Calculated properties

rev-vdW-DF2 run on Sn3GeC4 (Pm) (remark: doubtful: it includes the strain energy of another functional's geometry) finished: ΔE_mix vs. R-3m GeC and R-3m SnC = 43.27 meV/atom